Calculated properties

With r2SCAN+rVV10, we obtain for Pd3SrCsSb3 [C2/m, No. 12] a V/N of 26.3 A^3/atom.
Calculations on Mo5B2Sb [I4/mcm, No. 140] with r2SCAN+rVV10 yield a V/N of 13.8 A^3/atom.
With r2SCAN, we obtain for SnIrMg [P4/nmm, No. 129] a V/N of 20.9 A^3/atom.
Calculations on Ga4Pd12Y3Pr3 [R3m, No. 160] with a learned potential, on a structure that the potential relaxed and DFT didn't yield a MLIP-relaxed volume (no DFT relaxation) of 18.98 A^3/atom, a MLIP formation energy (MLIP-relaxed structure, no DFT relaxation) of -0.880 eV/atom and a MLIP energy above competing phases (MLIP-relaxed structure, no DFT relaxation) of 46 meV per atom.
Calculations on GaAs grown at 750 °C with anion share 0, incorporating 5% GaP and 10^17 magnesium atoms per cm³ with r2SCAN yield a log₁₀(p/cm⁻³) of 17.15, a solid solubility as log10(atoms/cm³) of 18.88 and a supersaturation expressed as a chemical potential difference of -0.540 eV.
With r2SCAN, we obtain for PtY2BaO5 [P4/mbm, No. 127] a V/N of 14.0 A^3/atom.
Calculations on an interstitial hydrogen atom in tetragonal AgI with r2SCAN+rVV10, against HSE06's band edges yield an acceptor level of interstitial hydrogen above the valence-band maximum of 1.38 eV.
Calculations on GaSb grown at 700 °C with anion share 0.42, incorporating 20% GaAs and 10^19.7 zinc atoms per cm³ with HSE (33% exact exchange) defect energies in mass action yield a log₁₀(p/cm⁻³) of 19.70 and a supersaturation expressed as a chemical potential difference of -0.343 eV.